Computed values

| crystal | symmetry | case | functional | remark | result | lab value |
|---|---|---|---|---|---|---|
| CuAl5 | P4/mmm | (101) surface, 5.4 Å film | HISS | - | mean density of states in a window of roughly ±0.2 eV centred on E_F 0.355 states/eV per atom | - |
| Cd₄S₄SeZn | Imm2 | - | DFT (LDA) | doubtful: it includes the strain energy of another functional's geometry | ΔH_f -0.66 eV atom⁻¹ | - |
| cubic SbTi₃ | - | Sn atom occupying a Sb lattice site, on 1 of 8 sublattice sites | DFT (LDA) | - | mean density of states in a window of roughly ±0.4 eV centred on E_F 1.524 states/eV per atom | - |
| Ir4CoAl5 | P4/mmm | - | DFT-PBEsol | - | second-order elastic constant C13 160.7 GPa; second-order elastic constant C33 383.9 GPa; second-order elastic constant C44 141.1 GPa; maximum atom-resolved spin moment 0.366 μB; ν_VRH 0.267; longitudinal sound speed in the polycrystalline material 5.749 km/s | - |
| In₂S₇Sn₃ | P2₁/m | neutral vacancy on the S sublattice (site 2 of 7), supercell size: 48 atoms, reference: pure elements | DFT (LDA) | doubtful: it includes the strain energy of another functional's geometry | E_form 1.69 eV | - |
| Co₈HfMg₃ | P3m1 | neutral vacancy on the Mg sublattice (next to 12 Co and 4 Mg), cell size N_atoms = 36 | DFT-PBEsol | doubtful | net spin magnetic moment per cell 27.04 μB | - |
| Fe3As | P63/mmc | (10-10) surface, 4.3 Å film | DFT-PBEsol | - | average distance from each atom to its closest neighbor 2.401 Å; film thickness t from the outermost nuclear positions 3.001 Å; minimum distance between any two atoms 2.364 Å | - |
| Cd3HgSeTe3 | P1 | Bi substituting for Cd (site 3 of 3), 1 in 12 | DFT (r2SCAN) | - | unit cell dimension a 4.632 Å; b 7.926 Å; cell length c 7.987 Å; average bond length at the dopant site (4 nearest neighbors) 2.987 Å; change in cell volume per atom 2.541 % | - |
| La₃Si₄Sr₃ | C2 | - | hybrid DFT (HSE06) | - | mean density of states in a window of roughly ±0.4 eV centred on E_F 0.481 states/eV per atom | - |
| Br₂Sr₂Te | R-3m | 2D sheet, 1 ML | DFT (r2SCAN) | - | E_vac − E_VBM 6.12 eV | - |
| Co₂Fe₃Mn | Cmmm | (010) surface plane, t_film = 11.9 Å | DFT (LDA) | - | mean density of states in a window of roughly ±0.2 eV centred on E_F 1.185 states/eV per atom; spin polarization P close to the Fermi level 17.56 %; maximum atom-resolved spin moment 2.614 μB | - |
| Cu₂Pd₅Ti | I4/mmm | (100) surface plane, t_film = 5.9 Å | DFT (r2SCAN) | - | surface energy σ 1.88 J/m^2 | - |
| BaO₃Sn₂ | Imma | (001) surface plane, t_film = 10.3 Å | hybrid DFT (HSE06) | doubtful: it includes the strain energy of another functional's geometry | surface energy σ 0.21 J/m^2 | - |
| Au₆Ca₂Sb | P-3m1 | (10-10) surface plane, t_film = 5.5 Å | hybrid DFT (HSE06) | - | computed electronic band gap 0.00 eV | - |
| Ge₄MoNbSi₈W₄ | Amm2 | - | SevenNet-0 (machine-learned potential) | - | Voigt–Reuss–Hill shear modulus 57.23 GPa; E_VRH 156.0 GPa; largest normal-mode wavenumber at the simulation cell's Brillouin-zone center 315.3 cm^-1; alloy formation enthalpy from the Fmm2 parent compounds W₂MoGe₂Si₄ and W₂NbGe₂Si₄ -2.158 meV per atom; ν_VRH 0.362; longitudinal sound speed in the polycrystalline material 5.388 km/s | - |
| zinc metatitanate (ZnTiO₃) | P-1 | - | SevenNet-l3i5 (machine-learned potential) | - | ΔH_f -2.32 eV atom⁻¹ | ZnTiO3 (R-3): formation enthalpy = -309.1 kcal/mol (298 K) |
| Pd2Ag5 | C2/c | (001) surface, 3.7 Å film | DFT (r2SCAN) | - | average distance from each atom to its closest neighbor 2.711 Å; film thickness t from the outermost nuclear positions 3.091 Å; minimum distance between any two atoms 2.662 Å | - |
| Hg₄S₅Zn | I-4m2 | (100) surface plane, t_film = 6.1 Å | DFT-PBEsol | - | surface energy σ 0.32 J/m^2 | - |
| Hf₃SSe₉Zr₂ | Cm | - | rVV10 | - | ΔH_f -1.33 eV atom⁻¹ | - |
| Cu₂GaPtSc₄ | R-3m | - | PET-OMAD-S (machine-learned potential) | - | second-order elastic constant C44 40.55 GPa; ν_VRH 0.305; longitudinal sound speed in the polycrystalline material 4.828 km/s; transverse sound velocity v_t of the polycrystalline aggregate 2.557 km/s; Debye temperature from elastic constants 330.0 K | - |
| Co₃MoRh₃Ta | P-6m2 | neutral Co-on-Rh antisite, cell size N_atoms = 24 | DFT-PBEsol | - | mean radial displacement of the defect's first coordination shell (positive outward) -0.030 Å; largest displacement of a host atom 0.039 Å | - |
| AlTa₃ | Cmcm | (010) surface plane, t_film = 14.2 Å | hybrid DFT (HSE06) | doubtful: it includes the strain energy of another functional's geometry | surface energy σ 2.87 J/m^2 | - |
| NbO₄V | P-6m2 | neutral Nb-on-vanadium antisite, cell size N_atoms = 24 | r2SCAN+D3(BJ) | - | mean density of states in a window of roughly ±0.4 eV centred on E_F 0.473 states/eV per atom; spin polarization P close to the Fermi level -10.71 %; net spin magnetic moment per cell 3.733 μB; maximum atom-resolved spin moment 1.079 μB | - |
| L21 AlCo₂Ti | - | Si atom occupying an Al lattice site, on 1 of 8 sublattice sites | DFT (r2SCAN) | - | unit cell dimension a 5.789 Å; average bond length at the dopant site (8 nearest neighbors) 2.470 Å; change in cell volume per atom -0.527 % | - |
| Al₃GaHg₂Se₄ | Cm | - | DFT (r2SCAN) | - | ΔH_f -0.61 eV atom⁻¹ | - |
| AlCoTi | Cmcm | (001) surface plane, t_film = 10.0 Å | DFT (r2SCAN) | - | mean density of states in a window of roughly ±0.2 eV centred on E_F 0.790 states/eV per atom | - |
| Ba₃CaMg₂ | P4/mmm | - | PET-OMat-S (machine-learned potential) | without LO-TO splitting | highest optical phonon frequency at Γ 144 cm^-1 | - |
| AgCl₆CsSn | P312 | neutral vacancy on the Cl sublattice, cell size N_atoms = 27 | hybrid DFT (HSE06) | - | computed widest band gap in the vicinity of the Fermi level 1.518 eV; computed E_gap (HOMO-LUMO) 1.163 eV; net spin magnetic moment per cell 1 μB; maximum atom-resolved spin moment 0.254 μB | - |
| Ga₂MoNi₃ | P4/mmm | - | MACE-MPA-0 (machine-learned potential) | - | average volume per atom 12.6 Å^3/atom | - |
| Ge₆NiY₂ | Amm2 | - | optPBE-vdW | - | mean density of states in a window of roughly ±0.2 eV centred on E_F 0.269 states/eV per atom | - |
| CaPt₂Y | Fm-3m | Al atom occupying a Pt lattice site, on 1 of 16 sublattice sites | DFT-PBEsol | doubtful | substitutional energy 1.80 eV | - |
| STe₃Zn₄ | I-42m | - | DFT (r2SCAN) | - | ΔH_f -0.64 eV atom⁻¹ | - |